DFT results

compound	space group	measured	theory	remark	net spin moment [Bohr magnetons per atom]
CaGeN2	I-42d	-	PBE	-	0.0
rhombohedral germanium telluride	-	-	r²SCANh	-	0.0
L21 Fe2MnAl	-	saturation moment per atom 0.395 μB (L2_1)	PBE	-	0.0
Ruddlesden-Popper Sr3Mo2O7	I4/mmm	-	PBE	-	0.0
CdCrF5	Immm	-	r²SCAN+U+rVV10	-	0.0
AuAl	P213	-	r2SCAN	-	0.0
Cs2Li2HfTe4	C222	-	r2SCAN	-	0.0
W2Fe3Ni	P6_3/mmc	-	PBE	-	0.0
Sr2Ca2Mn3O9	Imm2	-	r2SCAN	-	0.0
TiVCl4	P2/m	-	r²SCAN+U+rVV10	-	0.0
Ca3Cu4Si2	C2	-	r2SCAN	-	0.0
Rb2Mo7O22	P1	-	r2SCAN	-	0.0
CsTiCl4	P4/mbm	-	r²SCAN+U+rVV10	the magnetic order is undecided	0.2
MnSbS2Br	C2/m	-	PBE	-	0.0
Cs2AuTaSe4	Fddd	-	PBE	-	0.0
Rb2ReN3	Cmcm	-	PBE	-	0.0
lanthanum metaborate	R3	-	PBE	-	0.0
DyRh2Si	Cmcm	-	PBE	4f moments left out	0.0
CaSnSe2	R-3m	-	HSE06	-	0.0
ZrVS2	P63/mmc	-	r2SCAN	-	0.0
Li3CeAs2	P-3m1	-	r2SCAN	the magnetic order is undecided	0.0
K3CuZn2As3	P-62m	-	r²SCAN+rVV10	-	0.0
Cs3NiO4	Imm2	-	r²SCAN+rVV10	-	0.0
pentamagnesium digallide	Ibam	-	PBE	-	0.0
TiP-type HfAs	P6_3/mmc	-	r²SCAN+rVV10	-	0.0
Fe2TcGa	Fm-3m	-	r2SCAN	-	0.0
technetium tetrachloride	Cmce	-	r²SCAN+rVV10	-	0.0
Ti2Ta3Ir3	P63/mcm	-	r2SCAN	-	0.0
cobalt chloride	Pa-3	-	PBE	-	0.0
La(OH)3·H2O	Pmn21	-	r²SCAN+D4	-	0.0
Cr5Ga	C2/m	-	r²SCAN+rVV10	-	0.0
TlBrO3	R3m	-	r²SCAN+rVV10	-	0.0